wurtzite AlN (space group P63mc), Be on Al's site next to Ca on Al's site, charge -1, spin 1/2, about C1 symmetry, nucleus: Be with 4 N at 1.79 to 1.82 Å, part of the defect, 1.79 Å from the atom with the most spin by HSE06 -> isotropic hyperfine coupling constant for ⁹Be 4.64 MHz, dipolar hyperfine coupling constant T of ⁹Be (A∥ = a_iso + 2T) -0.98 MHz, ⁹Be quadrupole coupling constant 0.35 MHz, η 0.37, integrated spin magnetization in the atom's Voronoi volume -0.008 electrons, Ns↑ − Ns↓ in the atom's PAW sphere -0.003 electrons
c-BN, beryllium–vacancy defect pair (Be_B–V_N), charge -1, spin 1/2, about Cs symmetry, nucleus: Be with 3 N at 1.67 to 1.70 Å, part of the defect, 2.48 Å from the atom with the most spin by r2SCAN on HSE06 geometries -> isotropic hyperfine coupling constant for ⁹Be 5.95 MHz, dipolar hyperfine coupling constant T of ⁹Be (A∥ = a_iso + 2T) -0.97 MHz, ⁹Be quadrupole coupling constant 0.74 MHz, integrated spin magnetization in the atom's Voronoi volume 0.026 electrons
β-Ga2O3, beryllium–lithium defect pair (Be_Ga–Li_Ga), charge -2, spin 1/2, on the Ga site with 4 O at a mean 1.84 Å and the Ga site with 6 O at a mean 2.00 Å, about C1 symmetry, nucleus: Be with 4 O at 1.63 to 1.74 Å, part of the defect, 1.69 Å from the atom with the most spin by HSE06 -> isotropic hyperfine coupling constant for ⁹Be 3.98 MHz, dipolar hyperfine coupling constant T of ⁹Be (A∥ = a_iso + 2T) -1.44 MHz, ⁹Be quadrupole coupling constant 0.60 MHz, η 0.33, integrated spin magnetization in the atom's Voronoi volume -0.009 electrons, Ns↑ − Ns↓ in the atom's PAW sphere -0.003 electrons
cubic diamond (C), beryllium–nitrogen defect pair (Be_C–N_C), charge 0, spin 1/2, about Cs symmetry, nucleus: Be with 1 N at 1.62 Å and 3 C at 1.64 to 1.77 Å, part of the defect, 1.77 Å from the atom with the most spin by DD-PBE0 on HSE06 geometries -> isotropic hyperfine coupling constant for ⁹Be 2.33 MHz, dipolar hyperfine coupling constant T of ⁹Be (A∥ = a_iso + 2T) -3.76 MHz, ⁹Be quadrupole coupling constant -1.45 MHz, integrated spin magnetization in the atom's Voronoi volume 0.115 electrons